Calculated properties

Formula & Symmetry & lab value & Functional & Result \\
\hline
K4AgBiSe & Imma & - & r2SCAN+rVV10 & ρ$_{calc}$ 3.71 g/cm3; energy relative to competing phases 31 meV/atom; cohesive energy 2.48 eV/atom \\
VRh4Zn3 & Im-3m & - & r2SCAN & ρ$_{calc}$ 10.26 g/cm3; cohesive energy 4.34 eV/atom; electronic density of states at the Fermi level N(E$_F$) 0.38 per eV per atom \\
C$_2$Pb$_2$Zr$_3$ & R$\bar{3}$m, rhombohedral & - & r2SCAN & ρ$_{calc}$ 8.89 g/cm3; cohesive energy 6.11 eV/atom; electronic density of states at the Fermi level N(E$_F$) 0.30 per eV per atom \\
Cu5PdGe5O14(CO4) & P1 & - & r2SCAN+U & ρ$_{calc}$ 3.74 g/cm3; energy relative to competing phases 112 meV/atom \\
Hf2Co3Al & R-3m & - & r2SCAN & ρ$_{calc}$ 10.94 g/cm3; energy relative to competing phases 151 meV/atom; cohesive energy 5.44 eV/atom; electronic density of states at the Fermi level N(E$_F$) 0.71 per eV per atom \\
AlF$_4$H$_2$NaSr & P321, trigonal & - & r2SCAN+rVV10 & ρ$_{calc}$ 3.33 g/cm3; energy relative to competing phases 52 meV/atom; cohesive energy 4.35 eV/atom \\
La2CdAs4 & Pm & - & r2SCAN & ρ$_{calc}$ 6.38 g/cm3; energy relative to competing phases 32 meV/atom; cohesive energy 4.00 eV/atom; electronic density of states at the Fermi level N(E$_F$) 0.11 per eV per atom \\
CrO$_6$Y$_2$ & P4$_2$/nnm, tetragonal & - & r2SCAN & ρ$_{calc}$ 4.44 g/cm3; energy relative to competing phases 38 meV/atom; cohesive energy 6.20 eV/atom \\
S$_3$Sb$_8$Se$_9$ & P$\bar{1}$, triclinic & - & r2SCAN+rVV10 & ρ$_{calc}$ 5.44 g/cm3; energy relative to competing phases 3 meV/atom; cohesive energy 3.09 eV/atom \\
BaCu$_2$O$_2$ & I4$_1$/amd, tetragonal & - & r2SCAN & ρ$_{calc}$ 5.98 g/cm3; energy relative to competing phases -4 meV/atom; cohesive energy 4.60 eV/atom \\
BeMn$_2$Si$_3$ & I4$_1$md, tetragonal & - & r2SCAN & ρ$_{calc}$ 5.35 g/cm3; energy relative to competing phases -20 meV/atom; cohesive energy 4.32 eV/atom \\
Lu$_2$S$_3$ & Ia$\bar{3}$, cubic & Lu2S3 (rhombohedral, R-3c): density = 6.26 g/cm³ (298 K) & r2SCAN & ρ$_{calc}$ 6.20 g/cm3; energy relative to competing phases 8 meV/atom; cohesive energy 5.82 eV/atom \\